First-principles data

The (1 1 0) surface plane of CuIrO6Sr3 in C2/c, no. 15 (outermost layer SrO, subsurface O and, on the other side, outermost layer Cu, subsurface O) was studied in r²SCAN, where its γ_avg equals 1.13 J/m2 and its directionally averaged mean tensile surface stress f equals 0.8 N/m. A native O interstitial (O_i) in YAG (yttrium aluminum garnet) (at the defect's most favorable μ limit) was studied in r²SCAN with HSE06 band edges (remark: further charges may be stable), where its E_f(q = +2, E_F = E_VBM) equals 2.26 eV, its E_f(q = +1, E_F = E_VBM) equals 2.08 eV, its E_f(q = 0, E_F = E_VBM) equals 3.21 eV, its E_f(q = -1, E_F = E_VBM) equals 6.82 eV and its E_f(q = -2, E_F = E_VBM) equals 10.28 eV. Within r²SCAN+rVV10, At2Gd2Ge in P-3m1, no. 164 is found to have a calculated band gap E_g of 0.35 eV. Within HSE, the I vacancy (V_I) in platinum triiodide (PtI3) in C2/c, no. 15 (at (0.13, 0.43, 0.14), Wyckoff 8f) is found to have an E(−/0) - E_VBM of 0.70 eV and an E_CBM - E(−/0) of 0.30 eV.